DFT results

We ran HSE on the lithium-carbon pair (Li<sub>Al</sub>–C<sub>N</sub>) in AlN (remark: C_N–Li_Al can rearrange into a lower defect) and found that its metastable trap level E<sub>t</sub> − E<sub>v</sub> (0/+) is 2.06 eV, its metastable trap depth E<sub>c</sub> − E<sub>t</sub> (0/+) is 3.54 eV, its metastable trap level E<sub>t</sub> − E<sub>v</sub> (-/0) is 1.06 eV and its metastable trap depth E<sub>c</sub> − E<sub>t</sub> (-/0) is 4.53 eV.
We ran r²SCAN on Ti<sub>6</sub>In<sub>2</sub>O(001) surface (#12) (outermost layer O, subsurface TiIn and, on the other side, outermost layer TiIn, subsurface 2 Ti) and found that its mean specific surface energy is 1.59 J m⁻² and its average tensile surface stress (τ<sub>11</sub> + τ<sub>22</sub>)/2 is 0.7 N/m.
When a sodium antisite on the rubidium site (Na<sub>Rb</sub>) in RbNaS (#129) is calculated with r²SCAN+rVV10 with HSE06 band edges, the number of singly occupied orbitals in the +1 charge state is 1 and the number of singly occupied orbitals in the 0 charge state is 0.00.
When v<sub>O</sub> migration in tetragonal SrTiO<sub>3</sub> (q = +2) is calculated with HSE (remark: not checked against measurements), the migration barrier for the shortest hop (2.77 Å) is 0.46 eV.